{"compound": "VNi₅Zn₂", "space_group": "I4/mmm", "system": "Bᵢ", "method": "r²SCAN", "change of the cell's net moment with one B atom added [μB]": 1.11}